DFT results

r2SCAN predicts that monoclinic copper germanium sulfide [No. 9] has a minimum first-shell coordination distance d$_{min}$ of Cu of 2.274 Å and a longest center-to-vertex distance in the Cu coordination polyhedron of 2.304 Å.
r2SCAN predicts that Cu$_3$Sn$_4$ intermetallic [No. 12] has a minimum first-shell coordination distance d$_{min}$ of Cu of 2.647 Å and a longest center-to-vertex distance in the Cu coordination polyhedron of 2.829 Å.